Calculated properties

Task: estimate the PBEsol result for a Pb substitutional on Ge (site 2 of 3) in monoclinic Rh₂YLaGe₄ (#12) (substituted fraction x = 1/16).
Answer: density of states within about 0.4 eV of the Fermi level 0.431 states/eV per atom

Task: estimate the r2SCAN result for a neutral Zr-on-Hf antisite (next to 3 N and 3 O) in monoclinic Zr₂HfN₂O₃ (#8) (32 atoms/cell).
Answer: mean outward shift of the defect site's first shell of neighbours 0.019 Å and largest shift of a host atom 0.035 Å

Task: estimate the PBE0 result for Pt substituting for Cu in CuC2N3 (Cmcm) (1 in 6) (remark: doubtful).
Answer: net spin moment of the cell 0.500 μB and largest spin moment on one atom 0.127 μB

Task: estimate the r²SCAN+SOC result for TaTi2NbAl4 (I4/mmm) (remark: doubtful: it includes the strain energy of another functional's geometry).
Answer: energy of mixing from TiNbAl2 and TaTiAl2 in the P4/mmm structure 1.577 meV/atom

Task: estimate the HSE06 result for the orthorhombic In₃As₂Sb (110) surface (#36) (8.6 Å thick film).
Answer: electron affinity 3.7 eV

Q: What does r2SCAN give for a Li substitutional on Sn (next to 3 S and 3 Te) in trigonal Sn₂Pb₄S₃Te₃ (#156) (substituted fraction x = 1/6) (remark: doubtful: the moment doesn't fit the electron count, so bands are partly filled on this k-mesh)?
A: The net spin moment of the cell is 0.555 μB and the largest spin moment on one atom is 0.060 μB.

Task: estimate the HISS result for the (11-20) surface of SrTa2O6 (P-31m) (5.3 Å film).
Answer: electron affinity 1.7 eV

Task: estimate the PBEsol result for monoclinic Ga₂Au₅Ge₂ (#12).
Answer: volume 19 Å³/atom

Q: What does r2SCAN give for the triclinic Sn₂VBaF₈ (010) surface (#2) (5.5 Å thick film)?
A: The calculated band gap is 1.1 eV.

Task: estimate the PBEsol result for the (010) surface of Pt7Cu4 (P-1) (4.6 Å film).
Answer: work function 5.4 eV

Task: estimate the r2SCAN result for a slab model of the (110) surface of Ti₂HfSe (about 10 Å thick, orientation given in the ordered crystal's axes, with vanadium in place of the outermost titanium) (remark: doubtful).
Answer: work function 3.6 eV

Q: What does HSE12s give for Cu4Hg2PbGeS6Se2 (Cm)?
A: The calculated band gap is 0.4 eV.

Task: estimate the r²SCAN+D3(BJ)-ATM result for orthorhombic AgScSrSeTe₂ (#63).
Answer: hole mass (harmonic mean over directions) 0.315 m_e

Task: estimate the rVV10 result for an ultrathin sheet of monoclinic Pt₂TiTa₂Se₁₀ (#8) (2L).
Answer: work function 5.3 eV

Q: What does r2SCAN give for a neutral vacant Ge site (site 1 of 2) in monoclinic SnGe₃O₈ (#10) (48 atoms/cell)?
A: The net spin moment of the cell is 4 μB and the largest spin moment on one atom is 0.751 μB.

Task: estimate the PBEsol result for hexagonal TiTa₂ (#194).
Answer: density of states within about 0.4 eV of the Fermi level 1.174 states/eV per atom